Simulation summary

BeSiP2 in Pmn21 by r²SCAN => hole effective mass (harmonic mean over directions) 0.470 m_e, arithmetic mean of the Voigt and Reuss shear moduli 73.29 GPa, E_VRH 175.3 GPa, polycrystalline Poisson's ratio ν (Hill average) 0.196, isotropic aggregate V_P 8.879 km/s, S-wave velocity of the polycrystalline material 5.461 km/s
HfZr3Mo4Si4 in Pm by r²SCAN => density of states within about 0.4 eV of the Fermi energy 0.430 states/eV per atom, mixing enthalpy with respect to Pnma HfMoSi and Pnma ZrMoSi 0.622 meV/atom
Sc4NS in C2/m, (0 1 0) face, slab thickness = 6.7 Å by r²SCAN => density of states within about 0.2 eV of the Fermi energy 0.934 states/eV per atom
In5As4Sb in Cm, neutral arsenic-site vacancy (site 1 of 2), 30-atom supercell, elemental reference states by r2SCAN+D3(BJ)-ATM => defect formation enthalpy ΔH_f 2.8 eV
Ba5Al5Sn in P-6m2, Ga substituting for Al (4-fold site), 1 in 20 by GGA-PBEsol => density of states within about 0.4 eV of the Fermi energy 0.469 states/eV per atom
V3W6Cr2, (110)-oriented film, thickness t ≈ 8 Å (ordered-cell indices), Mo substitution at the outermost Cr sites by HSE => calculated energy band gap 0.0 eV
Ba2LaRuO6 in R-3, substitutional platinum impurity at the ruthenium site, 1 of 4 replaced by r²SCAN (remark: not the ground state) => total magnetic moment per cell 8 μB, largest single-site spin moment (m_max) 1.738 μB
orthorhombic perovskite LaGaO3, substitutional cobalt impurity at the gallium site, 1 of 8 replaced by GGA-PBEsol (remark: doubtful: two programs disagree under PBEsol) => substitution energy E_sub 3.2 eV
TiTa2Mo6 in P-31m by PET-MAD-S 1.6 (machine-learned potential) => arithmetic mean of the Voigt and Reuss shear moduli 84.35 GPa, E_VRH 219.3 GPa, elastic stiffness coefficient c11 288.3 GPa, elastic stiffness coefficient c12 117.3 GPa, elastic stiffness coefficient c13 138.4 GPa, elastic stiffness coefficient c33 281.0 GPa
Ta2Ru in P-3m1, Ti substituting for Ta (next to 5 Ru and 3 Ta), 1 in 24 by r²SCAN => substitution energy E_sub -0.4 eV
Ta6Zn7 in R-3m, substitutional aluminum impurity at the zinc site (6-fold site), doped with 14.3% aluminum by rev-vdW-DF2 => density of states within about 0.4 eV of the Fermi energy 0.476 states/eV per atom
AcHgO6I in P312, neutral fluorine interstitial, 27-atom supercell, elemental reference states by SevenNet-0 (machine-learned potential) => defect formation enthalpy ΔH_f -1.2 eV